First-principles data

dissociation of adsorbed (CH3)2NNH2 into adsorbed CH3N(CH2)NH2 and H on Ru(0001) at an EtCp precoverage of 1.9 nm⁻², surface cell area 1.59 nm² by harmonic transition-state theory on rev-vdW-DF2 (remark: this method missed its lab check on clean surfaces' barriers; may be too fast, as any rise to the separated fragments isn't counted) => log₁₀ of the forward rate constant k_f (s⁻¹) at 200 °C 6.0, log₁₀ of the forward rate constant k_f (s⁻¹) at 300 °C 7.1, log₁₀ of the forward rate constant k_f (s⁻¹) at 400 °C 7.9
the reaction Al(CH3)3Cl* → Al(CH3)3* + Cl* on Al/Ni-terminated NiAl(110) by harmonic transition-state theory on optB88-vdW//rev-vdW-DF2 (remark: the same calculation in rev-vdW-DF2 missed its lab check on barriers; only an estimate, as no saddle converged) => log₁₀ of the forward rate constant k_f (s⁻¹) at 200 °C 11.5, log₁₀ of the forward rate constant k_f (s⁻¹) at 300 °C 12.0, log₁₀ of the forward rate constant k_f (s⁻¹) at 400 °C 12.3, log10 of the site-normalized backward rate constant in s⁻¹ at unit coverages, 300 °C 10.8
reaction Al(CH3CH(CH2)CH3)3* → Al(CH3CH(CH2)CH3)2* + CH3CH(CH2)CH3* on Al-terminated Al3Ti(110) by harmonic transition-state theory on RPBE//rev-vdW-DF2 (remark: the reactant is unbound in this method, so this means little) => log₁₀ of the forward rate constant k_f (s⁻¹) at 200 °C 11.9, log₁₀ of the forward rate constant k_f (s⁻¹) at 300 °C 12.0, log₁₀ of the forward rate constant k_f (s⁻¹) at 400 °C 12.1
breakup of surface-bound P2 into 2 adsorbed P on Mo3Si(110) terminated by Si by harmonic transition-state theory on RPBE//rev-vdW-DF2 (remark: a bond is so stretched that an adsorbate may be little more than its pieces) => log₁₀ of the forward rate constant k_f (s⁻¹) at 200 °C 9.8, log₁₀ of the forward rate constant k_f (s⁻¹) at 300 °C 10.3, log₁₀ of the forward rate constant k_f (s⁻¹) at 400 °C 10.7
reaction Ta(N(CH3)2)2(NH2)* → Ta(N(CH3)2)(NH2)* + N(CH3)2* on N-terminated ε-TaN(10-11) by harmonic transition-state theory on RPBE//rev-vdW-DF2 => log₁₀ of the forward rate constant k_f (s⁻¹) at 200 °C 6.6, log₁₀ of the forward rate constant k_f (s⁻¹) at 300 °C 7.6, log₁₀ of the forward rate constant k_f (s⁻¹) at 400 °C 8.4, log10 of the site-normalized backward rate constant in s⁻¹ at unit coverages, 300 °C 5.7
surface reaction CHCHCHCHCCC(ads) + O(ads) → CCHCHCHCCC(ads) + OH(ads) on Mo(110) by harmonic transition-state theory on optB88-vdW//rev-vdW-DF2 (remark: the same calculation in rev-vdW-DF2 missed its lab check on barriers) => log10 k_fwd (s⁻¹ per site, unit coverages) at 200 °C -1.3, log10 k_fwd (s⁻¹ per site, unit coverages) at 300 °C 1.2, log10 k_fwd (s⁻¹ per site, unit coverages) at 400 °C 3.0, log10 of the site-normalized backward rate constant in s⁻¹ at unit coverages, 300 °C 7.0
reaction ZrI2* + H* → ZrI* + HI* on Si-terminated ZrSi2(021) (axes c < a < b) by harmonic transition-state theory on r2SCAN+rVV10//rev-vdW-DF2 (remark: the same calculation in rev-vdW-DF2 missed its lab check on barriers; probably too high; only an estimate, as no saddle converged) => log10 k_fwd (s⁻¹ per site, unit coverages) at 200 °C -12.6, log10 k_fwd (s⁻¹ per site, unit coverages) at 300 °C -7.9, log10 k_fwd (s⁻¹ per site, unit coverages) at 400 °C -4.5, log10 of the site-normalized backward rate constant in s⁻¹ at unit coverages, 300 °C 10.6
detachment of CO from surface-bound Ir(CO), with both CO and Ir staying adsorbed, on Ir(111) by harmonic transition-state theory on rev-vdW-DF2 (remark: this method missed its lab check on barriers) => log₁₀ of the forward rate constant k_f (s⁻¹) at 200 °C 7.4, log₁₀ of the forward rate constant k_f (s⁻¹) at 300 °C 8.2, log₁₀ of the forward rate constant k_f (s⁻¹) at 400 °C 8.8, log10 of the site-normalized backward rate constant in s⁻¹ at unit coverages, 300 °C 9.5